DFT results

We ran SevenNet-l3i5 (machine-learned potential) on rhombohedral CaRhBr$_{6}$ [R-3] and found that its elastic constant C44 is 12.17 GPa, its Poisson's ratio (Hill average) is 0.320, its longitudinal speed of sound in a polycrystal is 2.803 km/s, its transverse speed of sound in a polycrystal is 1.443 km/s and its elastic Debye temperature is 155.0 K.
We ran r2SCAN on orthorhombic TiSiC$_{2}$ [Pmm2] and found that its density of states within about 0.2 eV of the Fermi level is 0.344 states/eV per atom and its mean Fermi velocity is 5.131 10⁵ m/s.
When rhombohedral RbRuF$_{6}$ [R-3m] is calculated with AM05, the net moment is 0.38 μB per atom.
We ran HSE06+D3 on C6H14Se5 [C2] (at 3 GPa) and found that its volume is 10.8 Å³ per atom.
We ran r2SCAN on CsCl-type YAs [Pm-3m] and found that its density of states within about 0.2 eV of the Fermi level is 0.382 states/eV per atom and its mean Fermi velocity is 4.091 10⁵ m/s.
When orthorhombic BaEr$_{2}$CoO$_{5}$ [Immm] is calculated with PBEsol, the energy of formation is -2.71 eV per atom.
We ran r2SCAN on KReBr6 [R-3] (-1% biaxial strain in the (0001) plane) and found that its density of states within about 0.2 eV of the Fermi level is 0.506 states/eV per atom, its spin polarisation near the Fermi level is 99.97 %, its largest spin moment on one atom is 1.792 μB, its energy relative to the unstrained cell is 0.670 meV/atom and its mean in-plane stress, positive in tension is -0.259 GPa.
We ran PBEsol on orthorhombic SrZrSe$_{3}$ [Pnma] (+1% axial strain in the [001] direction) (remark: doubtful: the gap is so narrow that the bands may be inverted) and found that its hole mass (harmonic mean over directions) is 0.564 m_e.
We ran AM05 on Ti3Al [P63/mmc] (+3.6% shear strain between [1-100] and [0001]) and found that its theoretical band gap is 0.00 eV. Experiment gives unstrained Ti3Al (P63/mmc) a band gap of 0 eV (metallic, no gap).
We ran PBEsol on rhombohedral MgCd$_{2}$ZnTe$_{4}$ [R3m] (R3m site ordering, fraction of unlike pairs = 20%) and found that its energy of formation is -0.48 eV per atom.
When Ta11Cr [Cmmm] is calculated with N12, the theoretical band gap is 0.00 eV.
We ran PBEsol on Mg2CdTe3 [I4/mmm] and found that its volume is 26.3 Å³ per atom.
When tetragonal CS$_{2}$ [P4$_{2}$/mnm] is calculated with r2SCAN+D4, the theoretical smallest direct gap is 3.190 eV.
We ran r2SCAN on Cs2KYBr6 [No. 123] (P4/mmm order with 33% unlike pairs) and found that its energy relative to the Fm-3m order is 101.9 meV/atom.
When cubic MoO$_{2}$ [Pa-3] (+3.6% shear, axes [001] and [110]) is calculated with HSE06, the largest spin moment on one atom is 2.057 μB.
We ran PBEsol on PbSn2S3 [P-3m1] (-0.75% uniaxial strain along [1-100]) and found that its volume is 24.2 Å³ per atom.